Computed values

wurtzite-type Al0.67Sc0.33N(0001) capacitor with Ti-terminated TiN(111) electrodes at zero bias, 8 cation planes thick, ordered alloy with zigzag chains of the rarer cation, rock-salt TiN strained to fit the film, abrupt single-domain model, with Pt in place of the metal of the electrode's first plane at its top interface, polarized toward the top interface, at the interface that the polarization points away from by r2SCAN+rVV10 (remark: not checked against measurements; the electrode is strained by up to 5.6%; an electrode reconstructed) -> areal density of contacts between scandium in the film and titanium in the electrode 14.5 per nm², length of the shortest contact between scandium in the film and titanium in the electrode 2.70 Å, mean interfacial bond length between film Sc and electrode Ti 3.19 Å